First-principles data

Q: What does r2SCAN+rVV10 give for La$_{4}$GeP$_{2}$ (space group Cmcm)?
A: The average QTAIM atomic volume of La is 26.2 Å3, the average QTAIM atomic volume of Ge is 40.1 Å3 and the average QTAIM atomic volume of P is 32.3 Å3.

Task: estimate the r2SCAN+rVV10 result for Rb3Pm2SmS6 (space group C2/m).
Answer: a-axis electron effective mass 0.50 m0, electron effective mass along b 0.50 m0 and effective electron mass along c* 0.70 m0

Task: estimate the r2SCAN result for Ca$_{2}$YPt$_{2}$ (space group P4/mbm).
Answer: worst-axis ρ$_{0λ}$ 25.9 ×10⁻¹⁶ Ω m²

Q: What does r2SCAN give for Pt2MnIn (space group Pmmn)?
A: The E$_{form}$ is -0.62 eV per atom.